DFT results

rev-vdW-DF2 run on trigonal LaGa2Si2(10-11) surface [P-3m1, No. 164], 13.0 Å thick (remark: doubtful: it includes the strain energy of another functional's geometry) finished: E_surf = 0.99 J m⁻²
MACE-MPA-0 (machine-learned potential) run on tetragonal VCr8(100) surface [I4/mmm, No. 139], 12.7 Å thick finished: E_surf = 3.63 J m⁻²
GGA-PBEsol run on LaYBC2 [I4mm], (100) surface, 11.2 Å film (remark: doubtful: the cells may differ in a second way, such as a distortion that only some of them made, so their differences needn't come from the stated change) finished: E_surf = 1.49 J m⁻²
r²SCAN+rVV10 run on ZrMo2SiC4 [P3m1], (11-20) surface, 8.5 Å film finished: E_surf = 2.32 J m⁻²
r²SCAN+SOC run on monoclinic Cd2ZnS2Te(010) surface [Cm, No. 8], 4.1 Å thick (remark: doubtful: it includes the strain energy of another functional's geometry) finished: E_surf = 0.28 J m⁻²
N12 run on tetragonal Mg2LaPt2(100) surface [I4/mmm, No. 139], 4.1 Å thick (remark: doubtful: it includes the strain energy of another functional's geometry) finished: E_surf = 1.18 J m⁻²
r²SCAN run on GaNbO4 [Pnc2], (010) surface, 9.3 Å film finished: E_surf = 1.56 J m⁻²
HISS run on rhombohedral BaAgZn2(11-20) surface [R3m, No. 160], 9.0 Å thick (remark: doubtful: it includes the strain energy of another functional's geometry) finished: E_surf = 0.68 J m⁻²
SevenNet-0 (machine-learned potential) run on tetragonal MnFe3PtNi3(110) surface [P4mm, No. 99], 3.7 Å thick finished: E_surf = 1.50 J m⁻²
GGA-PBEsol run on Ir3Co4 [R3m], (11-20) surface, 3.9 Å film finished: E_surf = 2.98 J m⁻²
GGA-PBEsol run on rhombohedral SrIn2P2(11-20) surface [R-3m, No. 166], 4.1 Å thick finished: E_surf = 0.66 J m⁻²
vdW-DF3-opt2 run on hexagonal TaAu5(10-10) surface [P-62m, No. 189], 17.1 Å thick (remark: doubtful: it includes the strain energy of another functional's geometry) finished: E_surf = 1.55 J m⁻²